First-principles data

crystal & case & method & highest occupied orbital energy (2.6 Å apart) [eV] \\
\hline
an isolated pair of neutral La and Pb atoms & lowest electronic state found & scalar-relativistic r²SCAN & -3.39 \\